DFT results

Calculations on MoO2Cl2 on B/Mo(321) at an B precoverage of 16.2 atoms/nm² (slab cell with a surface area of 1.11 nm²) with rev-vdW-DF2 (remark: it may split as it lands; the search may have missed a lower arrangement of the layer) yield a longest Mo-O bond length in the adsorbate of 1.94 Å.